First-principles data

Compound & System & Method & Remark & e²qQ/h for ⁶⁹Ga [MHz] & Voronoi spin population of the atom [electrons] \\
\hline
hexagonal gallium nitride & point defect $\mathrm{Mg_{Ga}}$, charge 0, spin 1/2, about C1 symmetry, nucleus: Ga with 4 N at 1.90 to 1.96 Å, 1.9 Å from the atom with the most spin, mean of 2 alike & r2SCAN on HSE06 geometries & may not be the lowest state of this charge; the cell is far too small for this state & -11.2 & -0.001 \\